Al(CH3CH(CH2)CH3)3I/Al3Ti(110) (Al-terminated) by optB88-vdW//rev-vdW-DF2 (remark: the same calculation in rev-vdW-DF2 missed its lab check) → ΔE_form (ref. Al(s), CH4(g), HI(g), H2(g)) 4.74 eV
amorphous In-Ga-Zn oxide (In:Ga:Zn = 3:2:1), In atom (neighbours O at 2.12, 2.15, 2.21 and 2.28 Å; H at 1.73 Å; nearest metal In at 3.28 Å; 1.73 Å from the defect) at interstitial H (charge -1; as H on metal; nearest metals In at 1.7 Å, Zn at 2.8 Å, In at 3.1 Å, Ga at 3.2 Å and Ga at 3.2 Å) by LAK on r2SCAN geometries (remark: such values missed their lab check, which had only other elements; a learned potential made the glass; usually not the lowest form at this charge; the sign means little, as η is near 1) → quadrupole coupling constant C_Q of ¹¹⁵In 468 MHz, electric-field-gradient (EFG) asymmetry η 0.94
the Σ5 (310)[001] symmetric tilt grain boundary in bcc Mo, pulled along its normal at 0 K with the lateral lattice held, 26-site bicrystal 3.2 Å across at its narrowest with boundaries 13 Å apart, 450 eV cutoff, strain counted from the clean bicrystal's length, tension positive by RPBE (remark: not fully relaxed) → normal stress σn (ε = 14.25%) 18.4 GPa, normal stress σn (ε = 15%) 18.4 GPa
wurtzite AlN, (0001) film at 0% biaxial strain by r2SCAN meta-GGA (remark: the same calculation in r2SCAN+rVV10 missed its lab check) → ε∞ (E ⊥ c) 4.17, high-frequency dielectric constant parallel to the c axis 4.37
ZrO2 (Pca21), Li on Zr's site by HSE06 hybrid DFT (remark: the host's gap may be too narrow) → charge-state transition level (3−/−) referenced to the VBM 1.73 eV, charge-state transition level (3−/−) under the CBM 3.80 eV
a-SiO2 surface model carrying 1.4 free OH per square nanometre, one impact of a neutral 25 eV Ar atom, incident along the normal, on a line that passes 0.34 Å from O 0.6 Å below the top and 1.46 Å from Si 1.2 Å below the top, slab at 0 K, at the moment of the greatest force on the projectile by r2SCAN meta-GGA (remark: not checked against measurements; one trajectory, not a mean; a learned potential made the glass) → E_pot − E_pot(slab at rest, projectile at ∞) 8.94 eV
amorphous-phase InGaZnO4, O atom (neighbours Ga at 1.87 Å (which has 4 O), Zn at 1.89 Å (4 O), Zn at 1.96 Å (4 O); 2.54 Å from the defect) at an O vacancy (charge 0; the missing O was bonded to 1 In and 3 Zn; nearest metals In at 1.6 Å, Zn at 1.8 Å, Zn at 2.2 Å, Zn at 2.6 Å and In at 3.2 Å) by HSE06 on r2SCAN geometries (remark: such values missed their lab check; a learned potential made the glass) → ¹⁷O NMR quadrupolar coupling parameter C_Q -4.47 MHz, electric-field-gradient (EFG) asymmetry η 0.74
surface decomposition of RuO3* to RuO2* + O* on the Al termination of RuAl(100) by rev-vdW-DF2 (remark: this method puts whole depositions too far uphill) → energy of reaction with all species adsorbed separately -0.87 eV